When a Ga atom (neighbours O at 1.86, 1.99, 2.02 and 2.03 Å; nearest metal Ga at 2.92 Å; 1.67 Å from the defect) with the most spin in its sphere at an O vacancy holding one H (charge 0; as H on metal; the missing O was bonded to 3 Ga; nearest metals Ga at 1.5 Å, Ga at 1.7 Å, Ga at 2.7 Å, Ga at 2.8 Å and Ga at 3.4 Å) in amorphous Ga2O3 is calculated with HSE06 on r2SCAN geometries (remark: not checked against measurements; a learned potential made the glass; this method's Ga and In couplings were 30 to 70% too small in two measured radicals; the isotropic part lacks core polarization; this form is never the stable one in HSE06), the isotropic ⁶⁹Ga hyperfine coupling is 2502 MHz, the principal ⁶⁹Ga hyperfine value (smallest in size) is 2434 MHz, the principal ⁶⁹Ga hyperfine value (middle in size) is 2435 MHz and the principal ⁶⁹Ga hyperfine value (largest in size) is 2639 MHz.